formula; system; method; remark; isotropic component of the ¹⁷⁷Hf hyperfine tensor [MHz]; ¹⁷⁷Hf dipolar HFC A_dip (A∥ = A_iso + 2A_dip) [MHz]
monoclinic HfO₂; (F_O + Ti_Hf) complex, charge 0, spin 1/2, on the O site with 3 Hf at a mean 2.08 Å, about C1 symmetry, nucleus: Hf with 7 O at 2.04 to 2.25 Å, 3.32 Å from the atom with the most spin; PBEsol on HSE06 geometries; "hardly checked against measurements for such a metal; the isotropic part lacks core polarization"; 8.27; 0.25